According to r²SCAN+rVV10 and r²SCAN, Ge3 Se1 Te2 (P3m1) has a single-crystal elastic constant C11 of 103 GPa, a single-crystal elastic constant C12 of 23.3 GPa, a single-crystal elastic constant C13 of 22.7 GPa, a single-crystal elastic constant C33 of 40.4 GPa, a single-crystal elastic constant C44 of 34.4 GPa and a single-crystal elastic constant C14 of 21.6 GPa.
According to r²SCAN+rVV10 and r²SCAN, Al3 As1 Te3 (Cm) has a single-crystal elastic constant C11 of 93.9 GPa, a single-crystal elastic constant C12 of 13.7 GPa, a single-crystal elastic constant C13 of 23.6 GPa, a single-crystal elastic constant C22 of 94.3 GPa, a single-crystal elastic constant C23 of 26.5 GPa and a single-crystal elastic constant C33 of 79.3 GPa.